[HSE06] interfacial Al dangling bond backed by three N, with O added, in Si3N4 on the polar faces of Al0.25Ga0.75N, 0.7 Å into the Al0.25Ga0.75N from interface 1, the metal face, (0001), of Al0.25Ga0.75N against Si3N4 (remark: one site in one model; the site was built around H, so may be tight; a lower structure may be missing; the passivant also bonds to other atoms; the defect moves or rebonds away from this site; not checked against measurements): binding energy (positive if bound) relative to a free O atom (charge -1 before and after) = 10.80 eV, binding energy (positive if bound) relative to a free O atom (Fermi level at the VBM of Al0.25Ga0.75N) = 3.59 eV, binding energy (positive if bound) relative to a free O atom (Fermi level at mid-gap of Al0.25Ga0.75N) = 7.32 eV, binding energy (positive if bound) relative to a free O atom (Fermi level at the CBM of Al0.25Ga0.75N) = 10.51 eV